DFT results

Task: estimate the RPBE result for Cl diffusion along the Σ11 (113)[1-10] symmetric tilt grain boundary in bcc Mo (remark: the same calculation in r2SCAN missed its lab check).
Answer: segregation energy relative to the most stable site in bulk Mo (negative = favourable) -2.20 eV